According to ωB97M-V//ωB97X-D3(BJ), dissociative electron attachment to gas-phase CHFClI yielding CHClI⁻ + F (remark: not checked against measurements) has an Eth (thermochemical, 0 K) of 2.91 eV.